{"formula": "yttrium nickel silicide YNiSi", "sg": "P6_3/mmc, hexagonal", "xc": "PBEsol", "a-axis length [Å]": 3.929, "cell parameter along the c axis [Å]": 7.917, "density ρ [g/cm³]": 5.511, "⟨dNN⟩ [Å]": 2.516}
{"formula": "barium indium aluminum germanide BaInAlGe2", "sg": "P3m1, trigonal", "xc": "PBEsol", "a-axis length [Å]": 4.410, "cell parameter along the c axis [Å]": 7.724, "density ρ [g/cm³]": 5.416, "⟨dNN⟩ [Å]": 2.787}
{"formula": "Sr2AlAsO6", "sg": "Fm-3m, cubic", "case": "uniaxially strained by -1% along [111]", "xc": "r2SCAN", "a-axis length [Å]": 7.526, "density ρ [g/cm³]": 5.814, "⟨dNN⟩ [Å]": 2.011, "distance from strontium to the closest atom in its first coordination shell [Å]": 2.648, "d_max from Sr to its first coordination shell [Å]": 2.671, "mean transverse normal strain [%]": 0.151}
{"formula": "Ge3Si", "sg": "Pmma, orthorhombic", "case": "-1.5% isotropic strain within the (010) plane", "xc": "r2SCAN", "a-axis length [Å]": 3.910, "unit-cell parameter b [Å]": 3.997, "cell parameter along the c axis [Å]": 11.02, "density ρ [g/cm³]": 4.743, "⟨dNN⟩ [Å]": 2.395, "distance from silicon to the closest atom in its first coordination shell [Å]": 2.382}
{"formula": "magnesium zinc telluride Mg3ZnTe4", "sg": "P-43m, cubic", "case": "+3% isotropic strain within the (111) plane", "xc": "r2SCAN", "a-axis length [Å]": 6.463, "density ρ [g/cm³]": 3.998, "⟨dNN⟩ [Å]": 2.740, "distance from tellurium to the closest atom in its first coordination shell [Å]": 2.677, "d_max from Te to its first coordination shell [Å]": 2.841, "(111) out-of-plane strain [%]": -2.195}
{"formula": "LiH2N", "sg": "P-421m", "xc": "r2SCAN+D3(BJ)", "a-axis length [Å]": 3.566, "density ρ [g/cm³]": 1.318, "⟨dNN⟩ [Å]": 1.283, "experiment": "LiH2N (tetragonal, I-4): density = 1.18 g/cm³"}
{"formula": "1T-vanadium diselenide", "xc": "r2SCAN+rVV10", "a-axis length [Å]": 3.408, "cell parameter along the c axis [Å]": 6.122, "density ρ [g/cm³]": 5.633, "⟨dNN⟩ [Å]": 2.493, "mean V–neighbor distance (6 nearest neighbors) [Å]": 2.493, "experiment": "a = 3.348, c = 6.122 Å (CdI2 type)"}
{"formula": "Mg4SSe3", "sg": "Pm-3m, cubic", "case": "at p = 9 GPa", "xc": "r2SCAN", "a-axis length [Å]": 5.216, "density ρ [g/cm³]": 4.285, "⟨dNN⟩ [Å]": 2.608, "distance from sulfur to the closest atom in its first coordination shell [Å]": 2.608, "d_max from S to its first coordination shell [Å]": 2.608, "(V − V0)/V0 [%]": -9.877}
{"formula": "Ti-Zn compound Ti4Zn", "sg": "I4/mmm, tetragonal", "xc": "r2SCAN", "a-axis length [Å]": 2.889, "cell parameter along the c axis [Å]": 19.84, "density ρ [g/cm³]": 5.151, "⟨dNN⟩ [Å]": 2.819, "mean Zn–neighbor distance (12 nearest neighbors) [Å]": 2.816}
{"formula": "cobalt(II) oxide", "sg": "R3m, rhombohedral", "xc": "PBEsol", "a-axis length [Å]": 3.138, "cell parameter along the c axis [Å]": 7.434, "density ρ [g/cm³]": 5.889, "⟨dNN⟩ [Å]": 1.860, "experiment": "CoO (Fm-3m): density = 6.46 g/cm³"}
{"formula": "Cu2InGaSe2S2", "sg": "Fmm2, orthorhombic", "xc": "r2SCAN", "a-axis length [Å]": 7.823, "unit-cell parameter b [Å]": 7.907, "cell parameter along the c axis [Å]": 11.08, "density ρ [g/cm³]": 5.171, "⟨dNN⟩ [Å]": 2.353}
{"formula": "GdSiO", "sg": "C2/m, monoclinic", "case": "uniaxially strained by -1% along [11-20]", "xc": "PBEsol", "a-axis length [Å]": 6.530, "unit-cell parameter b [Å]": 3.800, "cell parameter along the c axis [Å]": 8.631, "density ρ [g/cm³]": 6.453, "⟨dNN⟩ [Å]": 2.299, "distance from silicon to the closest atom in its first coordination shell [Å]": 2.389}